crystal, symmetry, system, theory, result
K2YO6I, Fm-3m, -, DD-r²SCANH+SOC, "calculated direct gap Eg,dir 5.898 eV"
trigonal Pb5Si7, P3m1, -, PBEsol, atomic volume 27.3 Å³/atom
Lu6Al2O, Fm-3m, -, HSE03, atomic volume 22.7 Å³/atom
tetragonal Co2Cu2NiPt, P4/mmm, "biaxial ε∥ = +0.5%, (001) plane", r2SCAN, lattice constant a 2.613 Å; length of lattice vector c 10.51 Å; crystal density 11.55 g/cc; avg. NN distance rNN 2.510 Å; shortest Co–X distance (X in the first shell) 2.529 Å; largest Co–ligand distance in the first coordination shell 2.648 Å
monoclinic GeMg2O6Ti, C2/m, keeping the Mg2SiGeO6 lattice, DD-r²SCANH, calculated bandgap energy 4.47 eV
tetragonal BInN2, P-4m2, +3% axial strain along [001] at fixed cross-section, r2SCAN, total energy per atom referenced to zero strain 11.63 meV per atom; tension-positive uniaxial stress 12.68 GPa
monoclinic ordered Ba0.5Ca0.5I0.25Br1.75, Cm, -, rVV10, atomic volume 38.2 Å³/atom
tetragonal ordered Cd0.5Zn0.5Se, P-4m2, "biaxial ε∥ = +2%, (001) plane", PBEsol, atomic volume 25.4 Å³/atom
trigonal AgCo2Ga2, P-3m1, -, PET-OMat-S (machine-learned potential), minimum optical phonon frequency ω_min at the Γ point (imaginary modes negative) 102.8 1/cm
monoclinic ordered CsCuTe0.75Se0.25, Cm, under uniaxial strain of -3% in the [100] direction, PBEsol, total energy per atom referenced to zero strain 1.942 meV per atom; tension-positive uniaxial stress -0.517 GPa
kesterite Ag2S4SiZn, -, +1.6% axial strain along [110] at fixed cross-section, PET-OMat-S (machine-learned potential), total energy per atom referenced to zero strain 1.583 meV per atom; tension-positive uniaxial stress 1.483 GPa
cubic PbSe2, Pa-3, "biaxial ε∥ = +1.2%, (111) plane", SevenNet-0 (machine-learned potential), minimum optical phonon frequency ω_min at the Γ point (imaginary modes negative) 12.25 1/cm